Calculated properties

compound & space group & experiment & method & result \\
\hline
Ti3InB & Pm-3m, No. 221 & - & r²SCAN & density 5.54 g/cm³; energy above competing phases 21 meV/atom; cohesive energy 5.00 eV/atom; states at Fermi level 0.29 per eV per atom \\
Ca8Ge11MoO32 & C2 & - & r²SCAN & density 4.68 g/cm³; energy above competing phases 35 meV/atom; cohesive energy 5.36 eV/atom \\
ScHfBi2 & P-3m1, No. 164 & - & r2SCAN+rVV10 & density 9.98 g/cm³; energy above competing phases 27 meV/atom; cohesive energy 4.55 eV/atom; states at Fermi level 0.46 per eV per atom \\
Ti36SnSi17N18 & P-6m2 & - & r²SCAN & density 4.81 g/cm³; energy above competing phases 67 meV/atom; cohesive energy 5.98 eV/atom; states at Fermi level 0.34 per eV per atom \\
CuTaS2 & P-3m1, No. 164 & - & r²SCAN & density 7.56 g/cm³; energy above competing phases 193 meV/atom; cohesive energy 5.21 eV/atom; states at Fermi level 0.36 per eV per atom \\
tetragonal TlInSe2 & I4/mcm & density 7.18 g/cm³ (tetragonal, single crystal, 293 K) & r²SCAN & density 6.87 g/cm³; energy above competing phases -41 meV/atom; cohesive energy 3.06 eV/atom \\
YMnGe & Pnma & - & r²SCAN & density 5.99 g/cm³; energy above competing phases 12 meV/atom; cohesive energy 4.45 eV/atom; states at Fermi level 0.50 per eV per atom \\
Fe2Co4IrPt8Al & P4/mmm & - & r²SCAN & density 15.94 g/cm³; energy above competing phases 64 meV/atom; cohesive energy 5.56 eV/atom; states at Fermi level 0.41 per eV per atom \\
Sn3SiO4(PO4)2 & P1 & - & r²SCAN & density 4.34 g/cm³; energy above competing phases 52 meV/atom; cohesive energy 5.26 eV/atom \\
Sr3SnSe4 & I-43m, No. 217 & - & r²SCAN & density 4.79 g/cm³; energy above competing phases 35 meV/atom; cohesive energy 4.20 eV/atom \\
Rb5K2Ag8V5O20 & C2, No. 5 & - & r2SCAN+rVV10 & density 5.03 g/cm³; energy above competing phases 31 meV/atom; cohesive energy 4.61 eV/atom \\
LiInO2 & R-3m, No. 166 & - & r²SCAN & density 5.86 g/cm³; energy above competing phases 18 meV/atom; cohesive energy 4.35 eV/atom \\